Calculated properties

La5Pb3S (P63/mcm), neutral S interstitial, 36-atom cell, from the pure elements; DFT-r2SCAN (remark: doubtful: a reported test of magnetic order or of stability may not show what is said of it); E_f: -2.16 eV
Pd3Ni (P4/mmm), neutral Pd-on-Ni antisite, 32-atom cell, Pd-rich; DFT-r2SCAN; E_f: 0.19 eV
Se₃Ti₂ (P3̄1c, No. 163), neutral Ti vacancy (site 2 of 3), 40-atom cell, Ti-rich; PET-MAD-S 1.6 (machine-learned potential); E_f: 1.86 eV
AlCrFeW (F4̄3m, No. 216), neutral Al-on-W antisite, 32-atom cell, from the pure elements; MACE-MPA-0 (machine-learned potential); E_f: -0.32 eV
Mg₆SrZn₄ (P6̄m2, No. 187), neutral Mg vacancy (11-fold site), 33-atom cell, from the pure elements; N12 (remark: doubtful: it includes the strain energy of another functional's geometry); E_f: 1.34 eV
Ca₃S₄Sb₂Te₂ (C2/m, No. 12), neutral H in an interstitial position, 33-atom cell, from the pure elements; HSE06+D3(BJ) (remark: doubtful: it includes the strain energy of another functional's geometry); E_f: 1.68 eV
Al₁₂Mo₂NbTi (I4/mmm, No. 139), neutral Mo vacancy, 32-atom cell, from the pure elements; DFT-HSE06 (remark: doubtful: it includes the strain energy of another functional's geometry); E_f: 1.70 eV
Li2TlMnBr6 (P-1), neutral Br vacancy (site 3 of 3), 30-atom cell, from the pure elements; DFT-HSE06 (remark: doubtful: it includes the strain energy of another functional's geometry); E_f: 0.17 eV